DFT results

Sr2PdCuAs2 [No. 187]
functional: PBEsol
remark: doubtful
DOS near EF (about ±0.4 eV): 0.268 states/eV per atom

RuRh2NiAl4 [P4mm], neutral Al vacancy (next to 6 Al, 4 Rh and 4 Ru), 32-atom cell
functional: r2SCAN
DOS near EF (about ±0.4 eV): 0.391 states/eV per atom

Nb2CuCS2 [No. 156], neutral sulfur self-interstitial, simulation box of 24 atoms
functional: TM
DOS near EF (about ±0.4 eV): 0.268 states/eV per atom

Nb2CuC [No. 194]
functional: PBEsol
DOS near EF (about ±0.4 eV): 0.668 states/eV per atom

pyrite IrO2, arsenic on the oxygen site, substitution level 1/16
functional: PBEsol
DOS near EF (about ±0.4 eV): 0.588 states/eV per atom

Y5S7 [No. 12], phosphorus on the sulfur site (site 2 of 4), substitution level 1/21
functional: HSE06
DOS near EF (about ±0.4 eV): 0.107 states/eV per atom

TiAl3 [I4/mmm], Re substituting for Ti (site 1 of 2), 12.5% Re
functional: r2SCAN
DOS near EF (about ±0.4 eV): 0.410 states/eV per atom

Sc4SbTe4 [C2/m], neutral Te vacancy (4-fold site), 27-atom cell
functional: PBEsol
DOS near EF (about ±0.4 eV): 0.504 states/eV per atom

Ca5Pd2 [No. 2]
functional: MS-PBEl
DOS near EF (about ±0.4 eV): 0.577 states/eV per atom

BaIr [No. 194], neutral iridium vacancy, simulation box of 32 atoms
functional: r2SCAN+D3(BJ)+SOC
remark: doubtful
DOS near EF (about ±0.4 eV): 0.580 states/eV per atom

TbCu4In [No. 216]
functional: HSE06
DOS near EF (about ±0.4 eV): 0.126 states/eV per atom
spin polarisation in the vicinity of the Fermi level: -7.05 %
largest single-site spin moment (m_max): 6.046 Bohr magnetons

NbWTi2C4 [No. 166], neutral tungsten-on-niobium antisite, simulation box of 32 atoms
functional: mTASK
DOS near EF (about ±0.4 eV): 0.305 states/eV per atom

A15 Cr3Ir
functional: HSE06
DOS near EF (about ±0.4 eV): 0.872 states/eV per atom

Co7Ni2AgCu2 [Cm], neutral Ag-on-Ni antisite (next to 1 Ag, 7 Co, 3 Cu and 1 Ni), 36-atom cell
functional: r2SCAN
DOS near EF (about ±0.4 eV): 0.779 states/eV per atom
spin polarisation in the vicinity of the Fermi level: -64.81 %
total magnetization of the cell: 42.93 Bohr magnetons
largest single-site spin moment (m_max): 2.015 Bohr magnetons

ScPtGaAl [No. 36], germanium on the aluminum site, substitution level 1/8
functional: r2SCAN
DOS near EF (about ±0.4 eV): 0.331 states/eV per atom

Sr3Ag2Ga7 [No. 12]
functional: BLYP
DOS near EF (about ±0.4 eV): 0.386 states/eV per atom

Zr5AlSn2 [C2/c], neutral Sn-on-Zr antisite (15-fold site), 32-atom cell
functional: SG4
DOS near EF (about ±0.4 eV): 0.855 states/eV per atom

Zr2NbCN2 [No. 139]
functional: PBEsol
DOS near EF (about ±0.4 eV): 0.316 states/eV per atom

Zr2Cr3Si [No. 194], manganese on the chromium site, substitution level 1/18
functional: HSE06
DOS near EF (about ±0.4 eV): 0.647 states/eV per atom

IrCoPbO6 [No. 149], neutral copper interstitial defect, simulation box of 27 atoms
functional: r2SCAN+rVV10
remark: doubtful: the cells may be in different spin or electronic states, so their differences needn't come from the stated change
DOS near EF (about ±0.4 eV): 0.409 states/eV per atom

TaNb3W2C3 [P3m1], neutral Nb vacancy (site 3 of 3), 36-atom cell
functional: HSE06
DOS near EF (about ±0.4 eV): 0.359 states/eV per atom

Heusler MnCo2Ge, rhenium on the manganese site, substitution level 1/8
functional: SOGGA
DOS near EF (about ±0.4 eV): 0.459 states/eV per atom
total magnetization of the cell: 40 Bohr magnetons
largest single-site spin moment (m_max): 3.104 Bohr magnetons

Sr4Bi2Sb [No. 122], tin on the antimony site, substitution level 1/4
functional: HSE06
DOS near EF (about ±0.4 eV): 0.425 states/eV per atom

antiperovskite Y3SnC, cadmium on the tin site, substitution level 1/8
functional: HSE06
DOS near EF (about ±0.4 eV): 0.337 states/eV per atom